Simulation summary

r2SCAN+rVV10 gives perovskite SrTiO3 with 3 Y for Sr and 3 Al for Ti in 8 formula units (one quasi-random cell, stress-free, space group P1, pseudocubic axes a ≤ b ≤ c) (remark: not checked against measurements; omits the quantum motion that keeps real SrTiO3 non-polar; includes local shifts around the defects) a mean polar displacement of Ti along a of 0.004 Å, a mean polar displacement of Ti along b of 0.031 Å and a mean polar displacement of Ti along c of 0.027 Å.